Computed values

| formula | space group | theory | remark | result | observed |
|---|---|---|---|---|---|
| Pb4S3Se | P21/m | LDA | doubtful: the gap is so narrow that the bands may be inverted | hole effective mass (harmonic mean over directions) 0.112 m₀ | - |
| CaSn2S5 | No. 59 | rVV10 | - | hole effective mass (harmonic mean over directions) 0.511 m₀ | - |
| CaSrZnBi2 | No. 36 | AK13 | - | hole effective mass (harmonic mean over directions) 0.182 m₀ | - |
| Cs2KMoBrCl5 | No. 107 | HSE06 | doubtful | hole effective mass (harmonic mean over directions) 3.436 m₀ | - |
| Sr2B4SnPbS12 | No. 2 | PBEsol | doubtful | hole effective mass (harmonic mean over directions) 0.799 m₀ | - |
| Cd2ZnS2Te | Imm2 | r2SCAN+D4+SOC | - | hole effective mass (harmonic mean over directions) 0.266 m₀ | - |
| Ga2ScAlO6 | No. 146 | HSE06 | doubtful | hole effective mass (harmonic mean over directions) 2.012 m₀ | - |
| Li4IrO4 | No. 87 | r2SCAN | not the ground state; doubtful | hole effective mass (harmonic mean over directions) 0.895 m₀ | - |
| Cs2HfBrCl4I | No. 107 | HSE06 | - | hole effective mass (harmonic mean over directions) 1.172 m₀; formation energy referenced to the I4mm phases of Cs2HfBr5I and Cs2HfCl5I -0.379 meV/atom | - |
| BiScO3 (bismuth scandate) | No. 161 | PBEsol | doubtful | hole effective mass (harmonic mean over directions) 1.809 m₀ | - |
| ZnSe (zinc(II) selenide) | No. 166 | HSE06+D3 | - | hole effective mass (harmonic mean over directions) 0.453 m₀ | ZnSe (zincblende, F-43m): hole mass 0.6 m_e (300 K) |
| As2OS2 | C2/m | HSE06+D3 | doubtful | hole effective mass (harmonic mean over directions) 1.002 m₀ | - |